Simulation summary

FeMnZr in Amm2, no. 38 by r2SCAN => energy of formation -0.1 eV/atom
Be₂Co₂H in P4/mmm, no. 123 by r2SCAN => density 6.12 g/cm³, energy above competing phases 99 meV/atom, cohesive energy 3.92 eV/atom, states at Fermi level 0.32 per eV per atom
ReIr in Pmma by r2SCAN => density 21.98 g/cm³, energy above competing phases -70 meV/atom, cohesive energy 7.65 eV/atom, states at Fermi level 0.45 per eV per atom
FeN₆P₃ in I4̄2d, no. 122 by r2SCAN+rVV10 => density 3.56 g/cm³, cohesive energy 4.86 eV/atom
NiPtS2 in Pmc21 by r2SCAN+rVV10 => net moment 0.0 μB/atom
MgSe₃Ti₂ in P6₃/mmc, no. 194 by r2SCAN => bulk modulus 72 GPa
BaCr₂O₆Ru in P2/m, no. 10 by r2SCAN+U => net moment 0.1 μB/atom
Fe₃H in I4̄m2, no. 119 by r2SCAN => bulk modulus 167 GPa